{"formula": "Mo(110) on V-ended V3Si(001) (A15 structure)", "xc": "r2SCAN+rVV10", "ideal work of separation [J/m2]": 4.61, "adhesion energy Wad (capped at twice the metal's surface energy) [J/m2]": 4.61, "wetting angle [°]": 68, "separation between the metal and substrate slabs [Å]": 1.59}